formula; system; theory; remark; ΔBE(Zn 2p) relative to the Zn mean in the defect-free film [eV]
amorphous In-Zn oxide (In:Zn = 1:5); "Zn atom (neighbours O at 1.97, 1.98 and 1.99 Å; H at 1.66 Å; nearest metal Zn at 2.80 Å; 1.66 Å from the defect) at interstitial H (charge -1; as H on metal; nearest metals Zn at 1.7 Å, Zn at 1.7 Å, Zn at 2.9 Å, Zn at 3.1 Å and Zn at 3.2 Å)"; LAK ΔSCF on r²SCAN geometries; "not checked against measurements; a learned potential made the glass; usually not the lowest form at this charge; without the cell's charged background, about 0.2 eV higher per unit of positive charge"; -0.02